| formula | method | remark | nearest surface Si distance from adsorbate Ti [angstrom] | shortest Ti_ads–Ti_surf distance [angstrom] | nearest surface Ti distance from adsorbate Cl [angstrom] | maximum Ti–Cl bond distance in the adsorbate [angstrom] |
|---|---|---|---|---|---|---|
| TiCl2* on Si-terminated C54-TiSi2(111) | rev-vdW-DF2 | some starts fell apart, so it may be short-lived | 2.64 | 2.77 | 2.72 | 2.38 |